First-principles data

Cs3BiSbBr9 (No. 156)
functional: LDA
remark: doubtful: it includes the strain energy of another functional's geometry
excess enthalpy over a mechanical mixture of P-3m1 Cs3Bi2Br9 and P-3m1 Cs3Sb2Br9: 0.412 meV atom⁻¹